Computed values

Li₂HgPb (F-43m) by r2SCAN+rVV10 -> V/N 20.4 Å^3/atom